r2SCAN run on nitrogen vacancy in a TiN(111)/m-HfO2(001)/TiN(111) electrode stack, electrode side of interface 1, 3.5 Å from the interface, 6 Ti neighbours, 6.3×10¹³ /cm² (remark: one site in one model; not checked against measurements) finished: E_form (E_F = electrode Fermi level, μ referenced to molecular N2) = 3.16 eV
LAK run on N_O substitutional defect in the TiN(001)/m-ZrO2(010)/TiN(001) heterostructure with 5.5 O/nm² in excess, monoclinic ZrO2 region, 7.3 Å away from the last atomic plane of the electrode at interface 1, bonded to 3×Zr, 9.2×10¹³ cm⁻² (remark: one site in one model; not checked against measurements) finished: defect formation energy at the electrode Fermi level, referenced to N2 and O2 molecules = 4.17 eV